DFT results

According to PET-MAD-S 1.6 (machine-learned potential), HgMg2S2Te in Cm has an average volume per atom of 26.9 A^3/atom.
At the r²SCAN level, Zr2Ta2Ge3 in C2/m shows a DOS near E_F (about ±0.2 eV) of 0.393 states/eV per atom.
At the r²SCAN level, the V-Ni-Pd compound V2Ni3Pd3 in Fmmm shows an average volume per atom of 12.9 A^3/atom.
At the GGA-PBEsol level, AlO3Sc perovskite in Pnma shows a median energy of optical transitions of 8.232 eV.
According to GGA-PBEsol, the sodium lanthanum zirconium oxide NaLaZr2O6 in C2/c has an E_f of -3.13 eV per atom.
According to LDA, BaCl5ILiSb in P1 has an electron effective mass m* of 0.72 m_e.
At the GGA-PBEsol level, the Hf-Zr-Rh compound HfZr2Rh3 in Immm (biaxially strained by -1% in the (001) plane) shows a DOS near E_F (about ±0.2 eV) of 0.429 states/eV per atom, an energy difference ΔE with respect to the unstrained lattice of 3.440 meV/atom and an average in-plane normal stress (+ tensile, − compressive) of -3.117 GPa.
At the r²SCAN level, S4Se4TiW3 in P3m1 shows a DOS near E_F (about ±0.4 eV) of 0.124 states/eV per atom.